compound  functional  remark  result
Bi (01-12)–ML BiOBr interface  r2SCAN+rVV10 with HSE06 band edges  this method failed a lab check: a barrier's change between two contacts, against spectra  electron barrier -0.268 eV; hole barrier 3.38 eV
bcc Ta (110) deposited on tetragonal LaOCl (001)  r2SCAN+rVV10  this method failed a lab check: work of separation  work of separation 0.688 J/m²
tetragonal CdZnTe2 (100) [zincblende (110)]/tetragonal InGaSb2 (100) [zincblende (110)] junction  r2SCAN+rVV10 with HSE06 band edges  -  valence offset (film less substrate) -0.758 eV; conduction offset (film less substrate) 0.659 eV
P63/mmc MoSe2(0001) on R-3m KNdS2(0001)  r2SCAN+rVV10  -  work of separation 0.238 J/m²; shortest distance across 3.27 Å; interface dipole 1.85 eV
tetragonal Ta3B2 (100) deposited on tetragonal MnAl (001)  r2SCAN+rVV10  -  work of separation 4.78 J/m²; shortest distance across 2.08 Å; contact potential -0.143 eV
Hf5Si3 in contact with Si (110)  r²SCAN  -  interface energy 1.04 J/m²
orthorhombic Ca2SnO4 (010) deposited on hexagonal ZnO (0001)A  r2SCAN+rVV10  -  work of separation 2.21 J/m²; shortest distance across 1.92 Å; interface dipole -0.304 eV
Pd(111) on YF3(010) (β-YF3 structure)  r2SCAN+rVV10  -  spacing 2.38 Å